DFT results

Calculations on ordered Zn0.5Cd0.25Hg0.25S (P-42m) with DFT-r2SCAN yield a CBM effective mass of 0.14 m_0.